Task: estimate the GGA-PBEsol result for Zn4CdSe4Te(11-20) surface (space group R3m) (4.1 Å thick).
Answer: electron affinity 3.41 eV

Q: What does MACE-MPA-0 (machine-learned potential) give for a neutral Pd-on-Fe antisite defect (Pd_Fe) in PdPt6Fe (space group P4/mmm) (supercell size: 32 atoms, reference: pure elements)?
A: The defect formation energy is 0.82 eV.

Q: What does r2SCAN+D3(BJ) give for a P substitutional on S (P_S) (site 2 of 6) in ordered WS1.5Te0.5 (space group P3m1) (substituted fraction x = 1/18)?
A: The substitution energy is 1.53 eV.

Task: estimate the HSE result for ThSiSe (space group I4/mmm) (remark: doubtful).
Answer: density of states within about 0.4 eV of the Fermi level 0.115 states/eV per atom

Q: What does GGA-PBEsol give for Ce substituting for Th in Rb2CaThSe4 (space group P2/m) (1 in 4)?
A: The lattice constant a is 7.386 Å, the lattice constant b is 4.330 Å, the lattice constant c is 8.221 Å, the mean distance from the doped site to its 6 nearest neighbours is 2.862 Å and the change in volume per atom is -0.498 %.

Task: estimate the HSE result for a slab model of the (110) surface of HgPt (film thickness ~8 Å).
Answer: work function 4.71 eV

Q: What does r²SCAN give for a vanadium substitutional on Ti in LN-type zinc metatitanate (substituted fraction x = 1/8) (remark: doubtful: the run may have ended in a false, metastable or unconverged electronic or spin state)?
A: The mean distance from the doped site to its 3 nearest neighbours is 1.842 Å.

Task: estimate the HSE result for a (10-11) film of Ti4Mo3 (about 11 Å thick ({433} on the underlying cubic axes), with Ta for the outermost Ti).
Answer: work function 3.38 eV